Q: What does PBEsol give for SrHfPt (P4/nmm, tetragonal)?
A: The phonon-limited resistivity at 300 K is 29.2 μΩ cm.

Task: estimate the r2SCAN result for ordered Ta$_2$W$_{0.5}$Mo$_{0.5}$Ru (Amm2, orthorhombic).
Answer: phonon-limited resistivity at 300 K 11.6 μΩ cm

Task: estimate the PBEsol result for K2SnTaO6 (Fm-3m) (remark: doubtful).
Answer: phonon-limited resistivity at 300 K 29.7 μΩ cm

Q: What does PBEsol give for TiCuAl$_4$ (P4/mmm, tetragonal)?
A: The phonon-limited resistivity at 300 K is 20.9 μΩ cm.